bare Ge(100), with buckled dimers (p(2×2)), surface Ge atom (bonded to 4 Ge, and to W of the adsorbate; 1.9 Å below the adsorbate-free surface's top heavy atom) beside the adsorbed product of the step WF5* → WF4* + F* (earlier: WF6 dissociates at its bond to F), coverage 0.78 per nm²
functional: HSE06 ΔSCF on r2SCAN+rVV10 geometries
remark: its lab check passed, but had no case like this; a 3p hole stands in for the 3d one; the product may have lower forms; less sure, as electrons probably drifted into a level that the hole pulls down
binding energy Eb of the germanium 3d5/2 level with respect to the vacuum level of the surface without adsorbates (calibrated to one measured line): 33.63 eV
Ge 3d5/2 chemical shift referenced to the substrate's own Ge 3d5/2 line: -0.19 eV